First-principles data

A neutral Mo-on-Se antisite (next to 3 W) in WMoSe4 (P-6m2) (24-atom cell) was studied in vdW-DF-cx, where its calculated occupied-unoccupied gap equals 0.000 eV. Nb substituting for Hf (site 1 of 2) in Hf2GeSiO8 (I-4) (1 in 4) was studied in GGA-PBEsol, where its largest single-site spin moment (m_max) equals 0.747 μB. A neutral Mn-on-Ni antisite in half-Heusler NiMnSb (F-43m) (24-atom cell) was studied in GGA-PBEsol (remark: doubtful), where its average displacement of first-nearest-neighbor atoms away from the defect site equals 0.001 Å and its maximum host-atom displacement Δr_max equals 0.026 Å. Within GGA-PBEsol, a neutral Ge vacancy in ordered Ge0.25Si0.75 (R-3m) (32-atom supercell, Si-rich conditions) is found to have an E_f of 3.31 eV. Within PET-MAD-S 1.6 (machine-learned potential), a Sc-on-Zr substitution (next to 2 C and 4 N) in Zr2CN (P4/mmm) (on 1 of 16 sublattice sites) is found to have a substitution energy E_sub of -0.25 eV. Within r²SCAN, a sheet of Al5GaTe3Se3 (remark: doubtful) is found to have an ionization energy of 5.61 eV. Within GGA-PBEsol, a Ga-on-Ta substitution in Ta3SiC4 (P-43m) (16.7% Ga doping) (remark: doubtful: the average over energy may be far from the value at the Fermi level itself, and can even change the other way) is found to have a density of electronic states g(E) within roughly 0.4 eV on either side of the Fermi level of 0.451 states/eV per atom. A neutral Pd vacancy (12-fold site) in Pd5CdSe (P4/mmm) (supercell size: 28 atoms) was studied in r²SCAN, where its density of electronic states g(E) within roughly 0.4 eV on either side of the Fermi level equals 0.384 states/eV per atom. Within AM05, neutral H in an interstitial position in zirconium carbosulfide MAX phase (supercell size: 32 atoms) is found to have a density of electronic states g(E) within roughly 0.4 eV on either side of the Fermi level of 0.248 states/eV per atom. Within PBEsol+D3(BJ), ordered In0.75Ga0.25Te (P3m1) is found to have a calculated occupied-unoccupied gap of 0.151 eV. Within GGA-PBEsol, geikielite (magnesium titanate) (R-3) is found to have a calculated widest DOS gap near the Fermi level EF of 3.588 eV and a calculated occupied-unoccupied gap of 3.588 eV. As measured, it has a band gap of 3.7 eV (298 K). Within DFT-LDA, HfZrCoNi3Si4 (P2) is found to have a calculated Eg of 0.00 eV.